Calculated properties

r²SCAN ΔSCF gives a Ti atom (bonded to 5 N at 2.06 to 2.14 Å and 1 O at 2.10 Å; bonded to the added O; 2.3 Å into the electrode from the electrode's outer plane) at interstitial O (0.3 Å into the electrode from the electrode's outer plane) in a stack of (010)-oriented monoclinic HfO2 between two (001)-oriented TiN electrodes with O added at an areal density of 7.5 nm⁻² (remark: atoms' shifts narrowly missed their lab check; one small model of the interface; includes a wider rearrangement of the stack; atoms move off their sites) a ΔBE (Ti 2p, same atom, with defect minus without) of -0.12 eV.
r²SCAN ΔSCF gives a vacancy–hydrogen defect pair (v_O–H_i) in rutile titania (charge +1, atom: Ti with 5 O at 1.87 to 1.94 Å and 1 H at 2.11 Å, 2.1 Å from the defect) (remark: such values missed their lab check, which had only other elements; the H fills the vacancy) a Ti 2p binding energy shift with respect to the pristine bulk of -0.21 eV, an initial-state Ti 2p binding-energy shift with respect to the pristine crystal of -0.20 eV and a screening contribution to the Ti 2p binding-energy shift with respect to the pristine crystal of -0.01 eV.